First-principles data

ScCuSSe (C2/m), (100) surface, 12.4 Å film by HSEsol -> conduction band minimum below the vacuum level 3.60 eV
orthorhombic Ba4SbS2 (010) (Cmcm), 14.6 Å slab by PET-OMat-S (machine-learned potential) -> γ_surf 0.32 J m-2
CaScGa (P4/nmm) by HSE06 (remark: doubtful: the average over energy may be far from the value at the Fermi level itself, and can even change the other way) -> near-Fermi-level density of states (DOS, window half-width ≈ 0.4 eV) 0.414 states/eV per atom
monoclinic H4FeO2Br2 (C2/m), neutral missing O atom (V(O)), 36-atom host supercell, chemical potentials taken from the elemental phases by r2SCAN (remark: doubtful) -> defect formation energy 3.22 eV
HfAuN (I4/mmm), (100) surface, 3.9 Å film by optB88-vdW (remark: doubtful: it includes the strain energy of another functional's geometry) -> γ_surf 1.42 J m-2
A15 Ti3Ir by r2SCAN -> lattice constant a 4.995 Å, calculated density 8.947 g/cm3, mean nearest-neighbour distance 2.571 Å, average distance between Ti and its 14 nearest neighbours 2.903 Å; vs measured: a = 5.01 Å (A15)
orthorhombic Pb3ZnSTe3 (010) (Amm2), 11.8 Å slab by HSEsol -> ionization potential (IP) 5.22 eV
stannite-type CuMn2InSe4 (I-42m), Cr substituting for Mn, 1 in 8 by HISS -> computed HOMO-LUMO gap 2.324 eV, total spin moment per cell 1 Bohr magnetons, largest on-site spin moment 4.579 Bohr magnetons
tetragonal Ca3PBrCl2 (P4/mmm) by vdW-DF2 -> formation energy -2.32 eV per atom
rhombohedral Sr2FeAuO6 (11-20) (R-3), 8.4 Å slab by PBEsol (remark: not the ground state) -> γ_surf 0.56 J m-2
monoclinic ordered Hf0.6Zr0.4N (Cm), neutral missing N atom (V(N)) (site 3 of 5), 30-atom supercell by HSE12 -> near-Fermi-level density of states (DOS, window half-width ≈ 0.4 eV) 0.235 states/eV per atom
hexagonal iridium monoboride (IrB) (P-6m2), (11-20) surface plane, 13.6 Å slab by r2SCAN -> near-Fermi-level density of states (DOS, window half-width ≈ 0.2 eV) 0.413 states/eV per atom
orthorhombic SrPbHf2O6 (Imm2), neutral missing O atom (V(O)) (site 2 of 3), 30-atom supercell by HSE06 -> computed largest energy gap near the Fermi level 2.101 eV, computed HOMO-LUMO gap 1.721 eV
orthorhombic SnPb2TeO4Br2 (Amm2) by MS0 (remark: doubtful: it includes the strain energy of another functional's geometry) -> ΔE_mix vs. Amm2 Pb3TeO4Br2 and Amm2 Sn3TeO4Br2 -26.24 meV per atom
trigonal Si3GeSn2 (P3m1), neutral Si on the Sn site (Si(Sn)) (site 4 of 4), 36-atom host supercell, chemical potentials taken from the elemental phases by PET-MAD-S 1.6 (machine-learned potential) -> defect formation energy -0.24 eV
tetragonal zirconium silicate (ZrSiO4) (I41/amd), Na substituting for Si (Na(Si)), on 1 of 6 sublattice sites by r2SCAN -> computed largest energy gap near the Fermi level 2.689 eV, computed HOMO-LUMO gap 0.000 eV; vs measured: undoped ZrSiO4 (body-centred tetragonal, I41/amd): band gap = 6.5 eV (approximate experimental value)
orthorhombic ordered CsRbTe0.5Se0.5 (Imma) by SevenNet-0 (machine-learned potential) -> formation energy -1.06 eV per atom
tetragonal BaAg2Sn2 (100) (I4/mmm), 9.6 Å slab by PBEsol -> γ_surf 0.78 J m-2
orthorhombic RbSn2Cl5 (Fmmm), Sb substituting for Sn (Sb(Sn)), on 1 of 8 sublattice sites by r²SCANh (remark: doubtful) -> computed largest energy gap near the Fermi level 1.829 eV
hexagonal Ti4SnN2O (11-20) (P-6m2), 6.1 Å slab by HSE06 (remark: doubtful: it includes the strain energy of another functional's geometry) -> γ_surf 1.85 J m-2
WCr2 (Fd-3m) by r2SCAN -> lattice constant a 6.764 Å
rhombohedral Sr2CuSi (11-20) (R3m), 8.3 Å slab by PBEsol -> near-Fermi-level density of states (DOS, window half-width ≈ 0.2 eV) 0.804 states/eV per atom
triclinic TlMo2O2Cl7 (P-1), neutral Tl on the Mo site (Tl(Mo)) (5-fold site), 24-atom host supercell, chemical potentials taken from the elemental phases by TM (remark: doubtful: it includes the strain energy of another functional's geometry) -> defect formation energy 4.85 eV
triclinic CrCo5 (P1) by PBEsol+DMFT -> long-time d-shell moment in the paramagnet (maximum over sites) 0.450 Bohr magnetons, largest instantaneous d-electron local moment 2.065 Bohr magnetons, quasiparticle mass renormalisation 1.670